Task: estimate the r2SCAN result for MgCu2In in P63/mmc.
Answer: intraband plasma frequency 7.07 eV, Fermi velocity vF (rms) 11.1 ×10⁵ m/s, electrical resistivity times electron MFP 11.2 ×10⁻¹⁶ Ω m², minimum plasma frequency 5.57 eV, largest principal plasma frequency 7.72 eV and ρλ along the most favorable axis 9.71 ×10⁻¹⁶ Ω m²

Task: estimate the r2SCAN result for Pt₄Rh₃Co₂ in No. 12.
Answer: intraband plasma frequency 4.64 eV, Fermi velocity vF (rms) 3.68 ×10⁵ m/s, electrical resistivity times electron MFP 9.98 ×10⁻¹⁶ Ω m², minimum plasma frequency 4.20 eV, largest principal plasma frequency 5.11 eV and ρλ along the most favorable axis 8.71 ×10⁻¹⁶ Ω m²

Q: What does r2SCAN give for In₅Pd₄Sr₂ in No. 69?
A: The intraband plasma frequency is 4.41 eV, the Fermi velocity vF (rms) is 5.92 ×10⁵ m/s, the electrical resistivity times electron MFP is 16.4 ×10⁻¹⁶ Ω m², the minimum plasma frequency is 3.86 eV, the largest principal plasma frequency is 4.86 eV and the ρλ along the most favorable axis is 14.2 ×10⁻¹⁶ Ω m².

Q: What does r2SCAN give for GaRuTa₆ in No. 200?
A: The intraband plasma frequency is 4.03 eV, the Fermi velocity vF (rms) is 4.32 ×10⁵ m/s and the electrical resistivity times electron MFP is 13.5 ×10⁻¹⁶ Ω m².

Task: estimate the r2SCAN result for CrHfAs₂ in No. 164.
Answer: intraband plasma frequency 3.00 eV, Fermi velocity vF (rms) 4.21 ×10⁵ m/s, electrical resistivity times electron MFP 24.5 ×10⁻¹⁶ Ω m², minimum plasma frequency 2.22 eV, largest principal plasma frequency 3.32 eV and ρλ along the most favorable axis 19.4 ×10⁻¹⁶ Ω m²

Q: What does r2SCAN give for Ca₃SrGeSi₃ in No. 25?
A: The intraband plasma frequency is 2.48 eV, the Fermi velocity vF (rms) is 4.13 ×10⁵ m/s, the electrical resistivity times electron MFP is 35.7 ×10⁻¹⁶ Ω m², the minimum plasma frequency is 1.69 eV, the largest principal plasma frequency is 3.05 eV and the ρλ along the most favorable axis is 24.3 ×10⁻¹⁶ Ω m².

Q: What does r2SCAN give for In₅Ir₆Mn in No. 65?
A: The intraband plasma frequency is 3.92 eV, the Fermi velocity vF (rms) is 7.38 ×10⁵ m/s, the electrical resistivity times electron MFP is 26.9 ×10⁻¹⁶ Ω m², the minimum plasma frequency is 3.54 eV, the largest principal plasma frequency is 4.29 eV and the ρλ along the most favorable axis is 23.1 ×10⁻¹⁶ Ω m².

Q: What does r2SCAN give for Sc3Ni2IrSn3 in P-62m?
A: The intraband plasma frequency is 3.14 eV, the Fermi velocity vF (rms) is 4.08 ×10⁵ m/s, the electrical resistivity times electron MFP is 21.4 ×10⁻¹⁶ Ω m², the minimum plasma frequency is 1.68 eV, the largest principal plasma frequency is 4.88 eV and the ρλ along the most favorable axis is 9.58 ×10⁻¹⁶ Ω m².

Q: What does r2SCAN give for Sr2Cu3AlGe4 in P-4m2?
A: The intraband plasma frequency is 4.41 eV, the Fermi velocity vF (rms) is 6.84 ×10⁵ m/s, the electrical resistivity times electron MFP is 18.7 ×10⁻¹⁶ Ω m², the minimum plasma frequency is 2.36 eV, the largest principal plasma frequency is 5.14 eV and the ρλ along the most favorable axis is 14.3 ×10⁻¹⁶ Ω m².

Q: What does r2SCAN give for Zn₅CuTi₄ in No. 123?
A: The intraband plasma frequency is 4.58 eV, the Fermi velocity vF (rms) is 5.20 ×10⁵ m/s, the electrical resistivity times electron MFP is 13.0 ×10⁻¹⁶ Ω m², the minimum plasma frequency is 3.13 eV, the largest principal plasma frequency is 5.15 eV and the ρλ along the most favorable axis is 10.4 ×10⁻¹⁶ Ω m².

Q: What does r2SCAN give for AlIr₃Y₃ in No. 63?
A: The intraband plasma frequency is 2.90 eV, the Fermi velocity vF (rms) is 3.53 ×10⁵ m/s, the electrical resistivity times electron MFP is 22.3 ×10⁻¹⁶ Ω m², the minimum plasma frequency is 2.10 eV, the largest principal plasma frequency is 3.86 eV and the ρλ along the most favorable axis is 13.7 ×10⁻¹⁶ Ω m².

Q: What does r2SCAN give for In₇Ni₂La₃ in No. 65?
A: The intraband plasma frequency is 3.34 eV, the Fermi velocity vF (rms) is 4.35 ×10⁵ m/s, the electrical resistivity times electron MFP is 20.1 ×10⁻¹⁶ Ω m², the minimum plasma frequency is 1.93 eV, the largest principal plasma frequency is 3.89 eV and the ρλ along the most favorable axis is 15.0 ×10⁻¹⁶ Ω m².

Task: estimate the r2SCAN result for Rh2Ir in P-3m1.
Answer: intraband plasma frequency 9.46 eV, Fermi velocity vF (rms) 6.74 ×10⁵ m/s, electrical resistivity times electron MFP 3.89 ×10⁻¹⁶ Ω m², minimum plasma frequency 8.95 eV, largest principal plasma frequency 9.70 eV and ρλ along the most favorable axis 3.62 ×10⁻¹⁶ Ω m²

Task: estimate the r2SCAN result for Ba2SrPd2 in Immm.
Answer: intraband plasma frequency 2.54 eV, Fermi velocity vF (rms) 4.13 ×10⁵ m/s, electrical resistivity times electron MFP 34.1 ×10⁻¹⁶ Ω m², minimum plasma frequency 2.16 eV, largest principal plasma frequency 3.04 eV and ρλ along the most favorable axis 24.3 ×10⁻¹⁶ Ω m²

Q: What does r2SCAN give for In₄HfSc₃ in No. 51?
A: The intraband plasma frequency is 2.68 eV, the Fermi velocity vF (rms) is 3.42 ×10⁵ m/s, the electrical resistivity times electron MFP is 27.0 ×10⁻¹⁶ Ω m², the minimum plasma frequency is 2.42 eV, the largest principal plasma frequency is 2.93 eV and the ρλ along the most favorable axis is 24.4 ×10⁻¹⁶ Ω m².

Q: What does r2SCAN give for dihafnium sulfide (Hf₂S) in No. 194?
A: The intraband plasma frequency is 3.00 eV, the Fermi velocity vF (rms) is 4.22 ×10⁵ m/s, the electrical resistivity times electron MFP is 24.7 ×10⁻¹⁶ Ω m², the minimum plasma frequency is 2.98 eV, the largest principal plasma frequency is 3.03 eV and the ρλ along the most favorable axis is 23.9 ×10⁻¹⁶ Ω m².